Simulation summary

Compound  System  Theory  Remark  Result
diamond (111) face with all other surface sites capped by H atoms  reaction C2H2(g) → C2H2* (addition to dangling bonds; one C atom bonds to each site) at two neighbouring top atoms (bare C and bare C), surface supercell of 0.88 nm²  HSE06-D3(BJ)//r2SCAN+rVV10  r2SCAN+rVV10 missed its lab check on barriers; a spin crossing wasn't calculated; a structure isn't fully relaxed; its electronic state is in doubt  transition-state energy (relative to the separated reactants) -0.11 eV
bare Mo(110)  reaction MoOCl4 → MoOCl3* + Cl* at a full inhibitor layer of butanal (bound by butanal → C4H7O* + ½ H2; 5.9 per nm²), less one molecule per cell,, 1.54 nm² cell  optB88-vdW//r2SCAN+rVV10  not checked against measurements; from a constrained structure, not a true saddle; the top may be a constrained point on the way into the layer  transition-state energy (relative to the separated reactants) -1.07 eV
amorphous SiO2 with 4.1 OH per nm²  reaction O-H* + HfCl4 → O-HfCl3* + HCl at a full inhibitor layer of butanoic acid (bound by nPrCOOH + OH* → C4H7O2* + H2O; 3.4 per nm²), less one molecule per cell,, 1.45 nm² cell  rev-vdW-DF2//r2SCAN+rVV10  not checked against measurements; an unconfirmed saddle; one patch of a glass that a learned potential made; the slab has a lower form  transition-state energy (relative to the separated reactants) -0.94 eV; activation barrier (from the adsorbed state) 0.59 eV; shift of the transition-state energy by the inhibitor (inhibited less uninhibited surface, each at its best site) -0.47 eV
amorphous Si₃N₄ with surface densities of 4.3 NH₂ and 4.3 NH per nm²  reaction N-H* + HfCp(NMe2)3 → N-Hf(C5H5)(NMe2)2* + HNMe2 (HfCp(NMe2)3 = (cyclopentadienyl)tris(dimethylamido)hafnium) at a full inhibitor layer of butyltrihydroxysilane (bound by Si(nBu)(OH)3 + NH2* → SiC4H11O3* + NH3; 3.4 per nm²), less one molecule per cell,, supercell area of 1.16 nm²  optB88-vdW//r2SCAN+rVV10  not checked against measurements; an unconfirmed saddle; its edge-sharing tetrahedra may be unusually reactive; one patch of a glass that a learned potential made; the reference layer relaxed to a lower form; the slab has a lower form  transition-state energy (relative to the separated reactants) 0.93 eV; activation barrier (from the adsorbed state) 2.48 eV; shift of the transition-state energy by the inhibitor (inhibited less uninhibited surface, each at its best site) 1.54 eV
organosilicate glass (SiCOH) with 25% of the bridging O atoms replaced by CH₂ (Si₃₂C₁₆O₄₈H₃₂ supercell)  reaction Si-O + H2 → Si-H + H-O of one molecule with one Si-O bond, for one 1.63 Å Si–O bond selected for low transition-state energy, attacked Si coordinated by 3 O and 1 C, leaving O by 2 Si, Si–O–Si angle 138°  PBE0-D3(BJ) on r2SCAN+rVV10 geometries  barely checked against measurements; the glass is a bond-switching model; probably about 0.2 eV too low, to judge by coupled cluster on molecules  transition-state energy (relative to the free gas and the empty glass) 2.11 eV; activation barrier (from the molecule's lowest state beside the bond) 2.27 eV
amorphous TiO₂ with 4.1×10¹⁴ OH/cm²  reaction O-H* + Ru(tmm)(CO)3 → O-Ru(CO)3(tmm·H)* (Ru(tmm)(CO)3 = tricarbonyl(trimethylenemethane)ruthenium) at a full inhibitor layer of pyridine (bound by pyridine + H* → C5H6N*; 1.4 per nm²), supercell area of 1.46 nm²  HSE06-D3(BJ)//r2SCAN+rVV10  not checked against measurements; a higher saddle may lie on the way; an unconfirmed saddle; one patch of a glass that a learned potential made; the reference layer relaxed to a lower form  transition-state energy (relative to the separated reactants) 0.31 eV; activation barrier (from the adsorbed state) 1.15 eV; shift of the transition-state energy by the inhibitor (inhibited less uninhibited surface, each at its best site) 0.09 eV
P-doped silica glass (PSG, atomic P/Si = 1/8, Si₃₂P₄O₇₄ supercell)  reaction Si-O + HCl → Si-Cl + H-O of one molecule with one Si-O bond, one typical bond, r = 1.61 Å, θ(Si–O–Si) = 158°, nearest neighbors of attacked Si: 4 O, of leaving O: 2 Si  r2SCAN+rVV10  barely checked against measurements; the glass is a bond-switching model; probably about 0.2 eV too low, to judge by coupled cluster on molecules  transition-state energy (relative to the free gas and the empty glass) 1.83 eV; activation barrier (from the molecule's lowest state beside the bond) 2.18 eV
bare TiN(100) surface  reaction RuCp2 → C10H9Ru* + H* (by C-H scission, with the H going to the surface's N; RuCp2 = bis(cyclopentadienyl)ruthenium) at a full inhibitor layer of 3-hexyne (bound by hexyne → C6H9* + ½ H2; 2.8 per nm²), supercell area of 1.78 nm²  rev-vdW-DF2//r2SCAN+rVV10  not checked against measurements; a spectator ligand has slipped on or left its metal; an unconfirmed saddle  transition-state energy (relative to the separated reactants) 2.78 eV; shift of the transition-state energy by the inhibitor (inhibited less uninhibited surface, each at its best site) 2.36 eV
OH-terminated disordered RuO₂ layer on Ru(0001) at 3.8 OH/nm², modelling native ruthenium oxide  reaction WF6 → WF5* + F* (with further changes of bonds), supercell area of 1.57 nm²  optB88-vdW//r2SCAN+rVV10  r2SCAN+rVV10 missed its lab check on barriers; its electronic state is in doubt; one patch of a glass that a learned potential made  transition-state energy (relative to the separated reactants) -0.48 eV
amorphous HfO₂ with 6.7×10¹⁴ OH/cm²  reaction O-H* + HfCp(NMe2)3 → O-Hf(C5H5)(NMe2)2* + HNMe2 (HfCp(NMe2)3 = (cyclopentadienyl)tris(dimethylamido)hafnium) at a full inhibitor layer of ethanol (bound by EtOH + OH* → C2H5O* + H2O; 5.9 per nm²), supercell area of 1.19 nm²  ωB97M-V//r2SCAN+rVV10  not checked against measurements; a surface atom is drawn up, over an unknown barrier; an unconfirmed saddle; one patch of a glass that a learned potential made  transition-state energy (relative to the separated reactants) 1.59 eV; activation barrier (from the adsorbed state) 2.48 eV; shift of the transition-state energy by the inhibitor (inhibited less uninhibited surface, each at its best site) 3.40 eV
bare Cu(111) slab  reaction [C4H10N]* + Hf(NMe2)4 → NMe2* + [C4H10N]Hf(NMe2)3 (Hf(NMe2)4 = tetrakis(dimethylamido)hafnium) at a full inhibitor layer of butylamine (bound by BuNH2 → C4H10N* + ½ H2; 6.1 per nm²), supercell area of 1.48 nm²  rev-vdW-DF2//r2SCAN+rVV10  not checked against measurements; a surface atom is drawn up, over an unknown barrier; an inhibitor lifts off the surface, over an unknown barrier; includes a rearrangement of the surface; the top may be a constrained point on the way into the layer  transition-state energy (relative to the separated reactants) 2.52 eV
amorphous WO₃ with an OH density of 4.1 nm⁻², as a model of native W oxide  reaction Ru(tmm)(CO)3 → Ru(tmm)(CO)2* + CO (Ru(tmm)(CO)3 = tricarbonyl(trimethylenemethane)ruthenium) at a full inhibitor layer of trimethoxy(propyl)silane (bound by Si(nPr)(OMe)3 + H* → SiC5H13O2* + CH4O; 2.0 per nm²), supercell area of 1.46 nm²  HSE06-D3(BJ)//r2SCAN+rVV10  not checked against measurements; an unconfirmed saddle; one patch of a glass that a learned potential made  transition-state energy (relative to the separated reactants) 1.63 eV; activation barrier (from the adsorbed state) 2.21 eV; shift of the transition-state energy by the inhibitor (inhibited less uninhibited surface, each at its best site) 0.58 eV